DFT results

Crystal, Symmetry, Theory, Remark, Direct absorption edge (α = 1 μm⁻¹) [eV], Calculated absorption edge offset above Eg [eV], Direct absorption edge (α = 10 μm⁻¹) [eV], α at 589 nm (direct transitions only) [per μm], Ideal solar cell efficiency for a 0.5 μm thick absorber with direct absorption only [%]
KNa3Al4Ge4O16, P21, r²SCAN shifted to the HSE06 gap, -, 6.31, 0.54, 6.81, 0.00, 0.0
Rb3V(PO4)2, P-3m1, r²SCAN+U shifted to the HSE06 gap, -, 3.27, 0.19, 4.61, 0.00, 1.2
CdPtCl6, P-31c, r²SCAN+rVV10 shifted to the HSE06 gap, -, 3.47, 0.09, 3.66, 0.00, 1.4
BaGaIO6, P312, r²SCAN shifted to the HSE06 gap, -, 5.14, 0.69, 5.50, 0.00, 0.0
CsVO2(NO3)2, P212121, r²SCAN shifted to the HSE06 gap, -, 3.19, 0.03, 3.96, 0.00, 1.3
Na9GdSi4S12, C2, r²SCAN shifted to the HSE06 gap, -, 4.09, 0.66, 5.13, 0.00, 0.2
CsZnPO4 (cesium zinc orthophosphate), Pna21, r²SCAN shifted to the HSE06 gap, -, 6.84, 0.86, 7.56, 0.00, 0.0
SrAl2(PO4)2F2, P212121, r²SCAN shifted to the HSE06 gap, -, 8.27, 0.78, 9.29, 0.00, 0.0
NaCo2CrF8, Cmmm, r²SCAN+U shifted to the HSE06 gap, -, 4.41, 0.30, 6.44, 0.00, 0.0
CsRbCoBr4, P21/m, r²SCAN+U+rVV10 shifted to the HSE06 gap, -, 4.27, 0.06, 4.42, 0.00, 0.0
C9H18ClNO2, P21, r²SCAN+rVV10 shifted to the HSE06 gap, -, 6.71, 0.05, 6.78, 0.00, 0.0
TbYO2(OH)2, Pm, r²SCAN shifted to the HSE06 gap, 4f levels left out, 6.22, 0.52, 6.54, 0.00, 0.0
KHgSbS3, C2/c, r²SCAN+rVV10 shifted to the HSE06 gap, -, 2.82, 0.26, 3.15, 0.00, 6.1
RbSb2(PO4)(SO4)2, P-1, r²SCAN shifted to the HSE06 gap, -, 5.65, 0.06, 5.70, 0.00, 0.0
C7H14ClN10O6Pr, P-1, r²SCAN+rVV10 shifted to the HSE06 gap, 4f levels left out, 5.34, 0.01, 5.44, 0.00, 0.0
Rb3YCl6, C2/c, r²SCAN+rVV10 shifted to the HSE06 gap, -, 6.62, 0.21, 6.80, 0.00, 0.0